| Crystal | Space group | System | Theory | Remark | Electronic density of states near the Fermi level (within about 0.4 eV) [states/eV per atom] | Strain energy per atom [meV atom⁻¹] | Direction-averaged in-plane stress σip (positive for tension) [GPa] |
|---|---|---|---|---|---|---|---|
| Mo3ReS8 | Pmm2 | under biaxial strain of -3% in the (010) plane | GFN1-xTB (tight binding) | doubtful: it relaxed to a cell whose proportions differ from the given one's by over 8% | 0.234 | 18.70 | -5.734 |